Calculated properties

HfMnAu$_4$ [#12] was studied in PET-OMat-S (machine-learned potential), where its Voigt–Reuss–Hill shear modulus equals 43.64 GPa, its E$_{Hill}$ equals 118.2 GPa, its ν$_{VRH}$ equals 0.354, its polycrystalline P-wave velocity equals 3.488 km/s, its polycrystalline transverse sound velocity equals 1.659 km/s and its Θ$_D$ (elastic) equals 212.7 K. CaAs$_2$O$_6$ [#162] was studied in r2SCAN, where its average ε$_∞$ equals 3.349, its mean long-wavelength refractive index equals 1.830 and its optical anisotropy Δn (n$_e$ − n$_o$) equals -0.171. In experiments on it, the refractive index is 1.629 (at 589 nm, least principal value). Within PBEsol, K3H2F [Immm] (at 4.5 GPa) is found to have a softest optical mode frequency at q = 0 (negative if unstable) of 111.1 cm⁻¹, an average ε$_∞$ of 2.639 and a mean long-wavelength refractive index of 1.625. Ta$_2$CuAl [#139] was studied in SCAN (remark: doubtful: it includes the strain energy of another functional's geometry), where its ΔE$_f$ equals -0.1 eV atom⁻¹. ZrHgTe$_2$ [#166] was studied in PBEsol, where its mean density of states in a window of roughly ±0.2 eV centred on E$_F$ equals 0.289 states/eV per atom, its avg. Fermi velocity v$_F$ equals 5.530 10⁵ m/s, its Voigt–Reuss–Hill shear modulus equals 16.89 GPa, its E$_{Hill}$ equals 42.27 GPa, its stiffness matrix element C11 equals 66.33 GPa and its stiffness matrix element C12 equals 14.86 GPa. Within BEEF-vdW, CaIn2Ge2 [C2/m] is found to have a V/N of 26 Å^3/atom. Within AM05, PtAl$_4$Si [#123] is found to have a mean density of states in a window of roughly ±0.2 eV centred on E$_F$ of 0.270 states/eV per atom. Within PBEsol, Ga4P2AsSb [P3m1] (+2% uniaxial strain along [1-100], other dimensions held) (remark: without LO-TO splitting) is found to have a top zone-centre optical mode of 353 cm⁻¹. Within r2SCAN, Mg$_2$Ti$_2$Au$_2$AgZn [#115] is found to have a mean density of states in a window of roughly ±0.2 eV centred on E$_F$ of 0.373 states/eV per atom. CaMgLaGa [#216] was studied in r2SCAN, where its electrical resistivity at 300 K equals 32 uOhm cm. ZrAuGe$_2$ [#129] was studied in HSE06, where its V/N equals 18 Å^3/atom. Within vdW-DF3-opt1, ScGaWO$_6$ [#163] (keeping the ScInWO$_6$ lattice) is found to have a calculated smallest valence-to-conduction band gap at the same k-point of 2.271 eV.